Calculated properties

hydroxylated m-HfO<sub>2</sub>(-111) with 2.3 terminal and 2.3 bridging OH groups per nm², gain peak (mostly the antisymmetric deformation of CH3 bonded to S) in the infrared difference spectrum (after less before, reacting groups only, field normal to the surface, 20 cm-1 line width) of the step OH* + MeSO3H → O3SMe* + H2O, slab model with a cell area of 1.3 nm²; r²SCAN+rVV10 (remark: not checked against measurements; the product may have lower forms); increase in infrared intensity per cell (equivalent single line of the same height) 1.2 km/mol
silanol-terminated SiO<sub>2</sub> (α-cristobalite, (101) face) with 4.9 single ≡Si–OH sites per nm², C atom (in C16H41N4Nb; bonded to 3 H and C; one of 9 alike) of reacted Nb(NtBu)(NEt2)3 (turned into C16H41N4Nb (with H2 from the slab, on O)), adsorbed at an areal density of 0.61/nm²; HSE06 ΔSCF on r²SCAN+rVV10 geometries (remark: not checked against measurements; other products may be lower); core-level C 1s binding-energy shift (relative to C bonded to 3 H and C in gaseous Nb(NtBu)(NEt2)3, a mean over 9 such atoms) 0.74 eV